Simulation summary

Within r²SCAN ΔSCF on r²SCAN+rVV10 geometries, an O atom (bonded to H and C; donating an H bond to O) of intact adsorbed acetylacetone (enol) on clean Pd(111) surface (coverage = 0.95/nm2) (remark: not checked against measurements) is found to have a core-level O 1s binding-energy shift (relative to O bonded to H and C in gaseous Hacac, after adding the adsorbate-free surface's work function) of -1.24 eV, an initial-state part of the O 1s shift (relative to O bonded to H and C in gaseous Hacac, after adding the adsorbate-free surface's work function) of 1.39 eV and a final-state (screening) part of the O 1s shift (relative to O bonded to H and C in gaseous Hacac, after adding the adsorbate-free surface's work function) of -2.63 eV.
The Cl_C–Al_Si complex in 4H-silicon carbide (most stable geometry for each charge state) was studied in DD-r²SCAN (remark: not checked against measurements), where its P_min (q = +1, EF at VBM), lowest principal value of the elastic dipole tensor Pij (P > 0 for expansion) equals 12.8 eV, its intermediate principal double-force moment of the defect (elastic dipole, positive = expansive), charge +1, Fermi level at the top of the valence band equals 22.6 eV and its largest principal value of the elastic dipole tensor in charge state +1 with the Fermi level at the VBM (positive for lattice expansion) equals 25.0 eV.
The reaction N-H* + Si2Cl6 → N-Si(SiCl3)Cl2* + HCl (first ligand exchange; SiCl3 = trichlorosilyl) on β-Si3N4(0001) substrate with reactive-site densities of 6.0 NH2/nm² and 6.0 NH/nm² (slab model with a 1.50 nm² lateral cell) was studied in RPBE//r²SCAN+rVV10 (remark: r2SCAN+rVV10 missed its lab check on barriers), where its activation barrier, largest rise from a minimum to a saddle equals 1.28 eV.
The reaction Si-Si + NH3 → Si-NH2 + H-Si of one molecule with one Si-Si bond in amorphous hydrogenated silicon-rich nitride (SiN:H) with 13 atomic percent hydrogen (simulation cell Si52N56H16) (one bond selected for low TS energy, r = 2.6 Å, CN(attacked Si) = 2 N + 2 Si, CN(leaving Si) = 1 N + 3 Si, angles to the bond at the leaving atom 109°, 112° and 126°) was studied in r²SCAN on r²SCAN+rVV10 geometries (remark: barely checked against measurements; the glass is a bond-switching model; probably about 0.2 eV too low, to judge by coupled cluster on molecules; a higher saddle may lie on the way), where its energy of the activated complex relative to the free gas and the bare glass equals 0.72 eV and its barrier to reaction from the molecule's energetically most favourable state beside the bond equals 1.05 eV.
the elementary step SiCl4* → SiCl3* + Cl* on the Ir-precovered (19.1 per nm²) Si-terminated IrSi(011) surface, axes b < a < c (slab area 1.57 × 10⁻¹⁴ cm² per cell) was studied in optB88-vdW//rev-vdW-DF2 (remark: the same calculation in rev-vdW-DF2 missed its lab check on clean surfaces' barriers; the surface itself rearranges), where its energy barrier for the surface reaction from the adsorbed initial state equals 0.29 eV.
Within rev-vdW-DF2, AlClI3 on η2-CuAl(001) with mixed Al/Cu termination (cell axes ordered b < c < a) (remark: this method missed its lab check) is found to have an E_form using solid Al and HCl, HI and H2 gases as references of -6.97 eV.
Within PBEsol ΔSCF on HSE06 geometries, a Si atom (bonded to 4 O at 1.57 to 1.79 Å; 2.8 Å from the defect's centre; 5.0 Å into the amorphous SiO2 from the interface at the C face (000-1) of 4H-SiC) at an O vacancy (charge +2; 2.3 Å into the amorphous SiO2 from the interface at the C face (000-1) of 4H-SiC) in a stack of 4H-SiC substrate with its polar faces covered by nitrided SiO2 (remark: atoms' shifts narrowly missed their lab check; one small model of the interface; the frozen core made Si's shifts 12% too large in test molecules) is found to have a screening part of the defect-induced Si 2p core-level shift (same atom, with vs. without the defect) of 0.05 eV.
the sulfur-vacancy–fluorine complex near the interface of amorphous-HfO2-capped monolayer MoS2 (d = 1.5 Å from interface 1 into ML MoS2) was studied in HSE06+D3(BJ) (remark: one site in one model; not checked against measurements), where its detachment energy of fluorine as a free atom, with the charge state staying at +1 equals 5.42 eV, its detachment energy of fluorine as a free atom, with the charge state staying at 0 equals 4.33 eV, its detachment energy of fluorine as a free atom, with the charge state staying at -2 equals 3.28 eV, its Eb relative to an isolated F atom (positive if bound), EF at the valence-band maximum of monolayer MoS2 equals 5.42 eV, its energy to remove the bound F as a free atom, with EF at mid-gap in monolayer MoS2 equals 4.55 eV and its energy released on binding a free F atom, Fermi level at the conduction band minimum of monolayer MoS2 equals 3.61 eV.
a 4-atom Ni cluster on TiN(111) capped by 1 ML F occupying the N sites of the following layer (unreacted with the surface) was studied in r²SCAN+rVV10 (remark: this method missed its lab check; rests on an intact structure that is metastable against reacting with the surface; an idealized termination; the flat form isn't level), where its energy of the non-flat (heaped or upright) geometry referenced to the flat-lying geometry equals -0.75 eV.
The point defect Ga_Ti in rutile titanium dioxide (P4_2/mnm, No. 136) (spin state with total moment 1 μB for defect charge 0 and 0 μB for defect charge -1) was studied in DD-r²SCAN (remark: depends on the cell's size; such barriers missed their lab check, and real ones can be far lower), where its Eb,n (classical, CC diagram, q = 0 before capture) equals 0.73 eV.
Within HSE, the point defect Na_i in diamond (carbon) (defect charge of -1) (remark: from a small supercell, whose images affect the defect strongly) is found to have a Na–C distance to the 2 nearest C neighbors of 1.72 Å, a longitudinal force constant ΦL(Na–C) for the 2 C atoms nearest to Na of 28.9 eV/Å², an interatomic distance r(Na–C) to the 3rd through 4th closest C atoms of 1.80 Å, a k_stretch(Na–C) for the 3rd–4th nearest C of 20.7 eV/Å², a Na–C distance (5th nearest C atom) of 1.83 Å and a Na–C stretching force constant for the 5th nearest C atom of 22.7 eV/Å².
Si on P's site at the perfect screw dislocation in cubic indium phosphide (InP) (F-43m, No. 216) (Burgers vector 1/2⟨110⟩, line along ⟨110⟩, core structure: glide set, reconstructed with a double period, one defect per 16.7 Å of line) was studied in HSE06 on r²SCAN geometries (remark: the same calculation in r2SCAN missed its lab check in Si; the core shifts or is rebuilt, so it depends on the defects' spacing), where its defect–dislocation interaction energy at EF = Eg/2 above the VBM, attraction counted as positive, charge +1 at the core and -1 in bulk equals 1.01 eV and its binding energy to the dislocation in charge state -1 (positive = attractive) equals 0.66 eV.